Calculated properties

formula  symmetry  system  functional  remark  formation energy [eV]
HfSi5N8  I-4  neutral N vacancy (next to 2 Si), 28-atom cell, from the pure elements  TPSS  doubtful: it includes the strain energy of another functional's geometry  2.75
InAl$_{2}$N$_{3}$  P3m1  neutral In vacancy defect (Vac$_{\mathrm{In}}$) (site 1 of 2), 36-atom host supercell, chemical potentials taken from the elemental phases  SevenNet-l3i5 (machine-learned potential)  -  5.49
SnGeSSe$_{3}$  P3m1  neutral S interstitial (S$_{\mathrm{i}}$), 24-atom host supercell, chemical potentials taken from the elemental phases  RPBE+D3  doubtful: it includes the strain energy of another functional's geometry  0.66
LiCdPtSn  F$\bar{4}$3m  neutral Sn on the Pt site (Sn$_{\mathrm{Pt}}$), 32-atom host supercell, chemical potentials taken from the elemental phases  MACE-MPA-0 (machine-learned potential)  -  2.34
Mg2AsI  P3m1  neutral Mg vacancy (4-fold site), under -0.75% of biaxial strain in the (0001) plane (on the ordered crystal's own axes), 36-atom cell, from the pure elements  PET-OMat-S (machine-learned potential)  -  1.44
AlNbO$_{4}$  I$\bar{4}$m2  neutral Al on the Nb site (Al$_{\mathrm{Nb}}$), 30-atom host supercell, chemical potentials taken from the elemental phases  PBEsol  -  3.74
MgCdSn$_{2}$O$_{6}$  R3  neutral Mg vacancy defect (Vac$_{\mathrm{Mg}}$), 40-atom host supercell, chemical potentials taken from the elemental phases  PBEsol  -  9.31
B2 AlPd  Pm-3m  neutral Pd vacancy, 32-atom cell, Al-rich  AM05  doubtful: it includes the strain energy of another functional's geometry  0.18
NbMoS2Se2  P-6m2  neutral S vacancy, 24-atom cell, from the pure elements  rev-vdW-DF2  doubtful: it includes the strain energy of another functional's geometry  2.96
ScInN2  Amm2  neutral In vacancy (site 2 of 3), 24-atom cell, from the pure elements  MACE-MPA-0+D3(BJ) (machine-learned potential)  -  3.61
sinoite (Si$_{2}$N$_{2}$O)  -  neutral Si vacancy defect (Vac$_{\mathrm{Si}}$), 30-atom host supercell, chemical potentials taken from the elemental phases  WC  doubtful: it includes the strain energy of another functional's geometry  12.77
MoPt$_{2}$  Immm  neutral Pt on the Mo site (Pt$_{\mathrm{Mo}}$), Pt-rich limit, 27-atom supercell  PBEsol  -  -0.09